First-principles data

GaAs, +3% biaxial strain in the (001) plane, other dimensions held | Tersoff (force field) | lowest optical-branch frequency at the BZ center (negative for an imaginary mode): 318.8 1/cm
BaPbSr2Hf4O12 (I4/mmm), +1% biaxial strain in the (001) plane | DFT (r2SCAN) | computed energy gap: 4.04 eV